{"formula": "NbIr", "sg": "P4/mmm", "case": "+1% uniaxial strain along [001]", "xc": "MN12-L", "density of states within about 0.2 eV of the Fermi energy [states/eV per atom]": 0.792, "average electron speed at the Fermi level [10⁵ m/s]": 6.489}
{"formula": "Er2NO", "sg": "R-3m", "xc": "r2SCAN", "remark": "not the ground state", "density of states within about 0.2 eV of the Fermi energy [states/eV per atom]": 0.804, "average electron speed at the Fermi level [10⁵ m/s]": 2.357, "spin polarisation near the Fermi level [%]": -79.60, "highest spin moment of any atom [μ_B]": 2.773}
{"formula": "Y2Al3Si2", "sg": "C2/m", "case": "-1.2% biaxial strain in the (100) plane", "xc": "LDA", "density of states within about 0.2 eV of the Fermi energy [states/eV per atom]": 0.299}
{"formula": "Mn4GaAl", "sg": "Cmmm", "xc": "LDA", "density of states within about 0.2 eV of the Fermi energy [states/eV per atom]": 0.990}
{"formula": "Ir7Hg", "sg": "Fm-3m", "xc": "SG4", "remark": "doubtful", "density of states within about 0.2 eV of the Fermi energy [states/eV per atom]": 1.037}
{"formula": "Fe4IrCoGe2", "sg": "P-4m2", "xc": "HISS", "density of states within about 0.2 eV of the Fermi energy [states/eV per atom]": 0.325, "spin polarisation near the Fermi level [%]": -17.85, "highest spin moment of any atom [μ_B]": 3.221}
{"formula": "TaWCo3Ni3", "sg": "Amm2", "xc": "r2SCAN+rVV10", "density of states within about 0.2 eV of the Fermi energy [states/eV per atom]": 0.508}
{"formula": "Hf5Cd4Al", "sg": "P4/mmm", "xc": "PBEsol", "density of states within about 0.2 eV of the Fermi energy [states/eV per atom]": 0.881}
{"formula": "ScPt6Cd", "sg": "P4/mmm", "xc": "SCAN+rVV10", "density of states within about 0.2 eV of the Fermi energy [states/eV per atom]": 0.710}
{"formula": "BaCu2P2", "sg": "P4/nmm", "xc": "PBEsol", "remark": "doubtful", "density of states within about 0.2 eV of the Fermi energy [states/eV per atom]": 0.384}
{"formula": "Ru3Co2", "sg": "I4/mmm", "case": "+2.4% uniaxial strain along [001]", "xc": "LDA", "density of states within about 0.2 eV of the Fermi energy [states/eV per atom]": 1.275, "spin polarisation near the Fermi level [%]": -7.68, "highest spin moment of any atom [μ_B]": 0.963, "magneto-crystalline anisotropy energy per atom (positive values indicate an easy axis) [meV atom⁻¹]": -0.003, "magnetocrystalline anisotropy energy density (positive for an easy axis) [MJ/m³]": -0.044, "orbital moment of the most magnetic element [μ_B]": 0.042}
{"formula": "MnNF", "sg": "Pmn21", "case": "at 8 GPa", "xc": "PBEsol", "remark": "doubtful: it relaxed to a cell whose proportions differ from the given one's by over 8%", "density of states within about 0.2 eV of the Fermi energy [states/eV per atom]": 0.510, "highest spin moment of any atom [μ_B]": 1.593}
{"formula": "MgNi2Al", "sg": "Fm-3m", "xc": "vdW-DF-cx", "density of states within about 0.2 eV of the Fermi energy [states/eV per atom]": 0.556, "average electron speed at the Fermi level [10⁵ m/s]": 5.885, "ΔE (vs. P4/mmm phase) [meV atom⁻¹]": 18.76}
{"formula": "Hf5RhRu4", "sg": "P4/mmm", "case": "-2% biaxial strain in the (001) plane", "xc": "PBEsol", "remark": "doubtful", "density of states within about 0.2 eV of the Fermi energy [states/eV per atom]": 0.476}
{"formula": "Hf3AuN", "sg": "Pm-3m", "case": "-1% biaxial strain in the (110) plane", "xc": "HSE06", "density of states within about 0.2 eV of the Fermi energy [states/eV per atom]": 0.354}
{"formula": "Nb2MoSe4Te2", "sg": "P-6m2", "xc": "vdW-DF-cx", "density of states within about 0.2 eV of the Fermi energy [states/eV per atom]": 0.826}
{"formula": "YTaGe", "sg": "I4/mmm", "case": "on the lattice of YZrGe", "xc": "PBEsol", "density of states within about 0.2 eV of the Fermi energy [states/eV per atom]": 1.023}
{"formula": "Mo2W5", "sg": "R-3m", "case": "on the lattice of Ta2W5", "xc": "PBEsol", "density of states within about 0.2 eV of the Fermi energy [states/eV per atom]": 0.519, "shear modulus (VRH average) [GPa]": 129.4, "Young's modulus E in the Hill approximation [GPa]": 334.2, "C11 [GPa]": 435.4, "C12 [GPa]": 178.8, "C13 [GPa]": 190.1}
{"formula": "ScTiPbN", "sg": "P-3m1", "xc": "TPSS", "density of states within about 0.2 eV of the Fermi energy [states/eV per atom]": 0.459}
{"formula": "Fe5Ge", "sg": "P-3m1", "case": "-1% biaxial strain in the (11-20) plane", "xc": "r2SCAN", "density of states within about 0.2 eV of the Fermi energy [states/eV per atom]": 0.648, "spin polarisation near the Fermi level [%]": -37.54, "highest spin moment of any atom [μ_B]": 2.594}
{"formula": "LiIn7", "sg": "Fm-3m", "xc": "LAK", "remark": "doubtful", "density of states within about 0.2 eV of the Fermi energy [states/eV per atom]": 0.381}
{"formula": "layered perovskite Sr2MoO4", "case": "-1% uniaxial strain along [001]", "xc": "PBEsol", "density of states within about 0.2 eV of the Fermi energy [states/eV per atom]": 0.386, "strain-induced change in total energy [meV atom⁻¹]": 1.096, "uniaxial normal stress (compression negative) [GPa]": -2.138}
{"formula": "PbCdTe2", "sg": "Amm2", "xc": "HSE06", "density of states within about 0.2 eV of the Fermi energy [states/eV per atom]": 0.074}
{"formula": "Ca5PdAg4", "sg": "P4/mmm", "xc": "HSE06", "density of states within about 0.2 eV of the Fermi energy [states/eV per atom]": 0.475}
{"formula": "ScSbS", "sg": "P4/nmm", "case": "+4.5% uniaxial strain along [001], other dimensions held", "xc": "AM05", "density of states within about 0.2 eV of the Fermi energy [states/eV per atom]": 0.139}
{"formula": "Zr2AgAuIn4", "sg": "Amm2", "xc": "r2SCAN", "density of states within about 0.2 eV of the Fermi energy [states/eV per atom]": 0.438}
{"formula": "SbS3", "sg": "Cmcm", "xc": "HSE06+D3(BJ)", "density of states within about 0.2 eV of the Fermi energy [states/eV per atom]": 0.413}
{"formula": "famatinite-type Cu3AsSe4", "xc": "v2-sregTM", "density of states within about 0.2 eV of the Fermi energy [states/eV per atom]": 0.271}
{"formula": "PdNi2AsTe", "sg": "P21/m", "xc": "LAK", "density of states within about 0.2 eV of the Fermi energy [states/eV per atom]": 0.611}
{"formula": "Os5Ir", "sg": "Amm2", "xc": "PBEsol", "remark": "doubtful", "density of states within about 0.2 eV of the Fermi energy [states/eV per atom]": 0.572}
{"formula": "Ru4Cu", "sg": "Immm", "xc": "vdW-DF-cx", "density of states within about 0.2 eV of the Fermi energy [states/eV per atom]": 1.047}
{"formula": "MnIrO4", "sg": "P2/m", "xc": "r2SCAN", "remark": "doubtful", "density of states within about 0.2 eV of the Fermi energy [states/eV per atom]": 0.329, "spin polarisation near the Fermi level [%]": 77.27, "highest spin moment of any atom [μ_B]": 2.834}